DFT results

[DFT (r2SCAN)] near-interface V_Si in a SiO₂/Si₀.₇₅Ge₀.₂₅(110) stack (Si₀.₇₅Ge₀.₂₅ strained to Si), d_int = 8.7 Å in Si₀.₇₅Ge₀.₂₅ (interface #1), 1NN shell: 3 Ge, 1 Si (remark: one site in one model; the same calculation in HSE06 missed its lab check): E_t − E_v (0/-1), Si₀.₇₅Ge₀.₂₅ = 0.34 eV